{"compound": "La₄SnSbN", "space_group": "Cmcm, no. 63", "method": "r²SCAN+rVV10", "avg. Bader vol. (La) [Å3]": 25.1, "avg. Bader vol. (Sn) [Å3]": 47.0, "avg. Bader vol. (Sb) [Å3]": 45.1, "avg. Bader vol. (N) [Å3]": 15.3}
{"compound": "Y-Ti-Pt compound Y₃TiPt₁₂", "space_group": "P4/mmm, no. 123", "method": "r2SCAN", "avg. Bader vol. (Y) [Å3]": 12.1, "avg. Bader vol. (Ti) [Å3]": 8.9, "avg. Bader vol. (Pt) [Å3]": 18.4}
{"compound": "ZrCd", "space_group": "P4/nmm", "method": "r2SCAN", "avg. Bader vol. (Zr) [Å3]": 20.8, "avg. Bader vol. (Cd) [Å3]": 22.9}
{"compound": "calcium hafnium platinum arsenide (Ca₂HfPt₇As₃)", "space_group": "I-4m2, no. 119", "method": "r2SCAN", "avg. Bader vol. (Ca) [Å3]": 13.2, "avg. Bader vol. (Hf) [Å3]": 11.5, "avg. Bader vol. (Pt) [Å3]": 21.0, "avg. Bader vol. (As) [Å3]": 18.2}
{"compound": "silver americium fluoride (Ag₆AmF₁₂)", "space_group": "P-1, no. 2", "method": "r2SCAN", "avg. Bader vol. (Ag) [Å3]": 18.6, "avg. Bader vol. (Am) [Å3]": 16.3, "avg. Bader vol. (F) [Å3]": 14.3}
{"compound": "Ba₂LuSbO₆", "space_group": "Fm-3m, no. 225", "method": "r2SCAN", "avg. Bader vol. (Ba) [Å3]": 22.4, "avg. Bader vol. (Lu) [Å3]": 11.3, "avg. Bader vol. (Sb) [Å3]": 8.7, "avg. Bader vol. (O) [Å3]": 13.6}
{"compound": "cesium sodium tin antimonide (Cs₂NaSnSb₂)", "space_group": "Ibam, no. 72", "method": "r²SCAN+rVV10", "avg. Bader vol. (Cs) [Å3]": 43.5, "avg. Bader vol. (Na) [Å3]": 10.9, "avg. Bader vol. (Sn) [Å3]": 29.5, "avg. Bader vol. (Sb) [Å3]": 54.3}
{"compound": "C14H15Cl2HgN3", "space_group": "P-1", "method": "r²SCAN+rVV10", "avg. Bader vol. (N) [Å3]": 12.9, "avg. Bader vol. (H) [Å3]": 6.3, "avg. Bader vol. (Hg) [Å3]": 22.6, "avg. Bader vol. (C) [Å3]": 9.8, "avg. Bader vol. (Cl) [Å3]": 33.6}